First-principles data

C₂₄H₁₀N₂Na₂O₁₈Zn₄ in C2/m by r²SCAN+rVV10 → n(Zn 3d) per atom summed over filled states 9.9, occupied Zn 3d band center relative to the valence band maximum -4.08 eV, n(C 2p) per atom summed over filled states 2.5, occupied C 2p band center relative to the valence band maximum -5.00 eV, n(O 2p) per atom summed over filled states 4.8, occupied O 2p band center relative to the valence band maximum -3.11 eV
CuMnAu2O6 in C2/c by r²SCAN+U → largest sphere-integrated spin magnetisation 2.76 Bohr magnetons